First-principles data

1. InGaZnO4 (amorphous), O atom (bonded to 2 In, 1 Ga and 1 Zn; 3.51 Å from the defect) at interstitial H (charge -1; as a hydroxyl; nearest metals Ga at 2.6 Å, Zn at 2.6 Å, Zn at 2.8 Å, In at 2.9 Å and In at 3.1 Å): HSE06 on r2SCAN geometries (remark: such values missed their lab check; a learned potential made the glass; metals trap two of the electrons, and in HSE06 such forms are almost never as stable as charge +1) ¹⁷O quadrupole coupling C_Q (eQV_zz/h) -1.81 MHz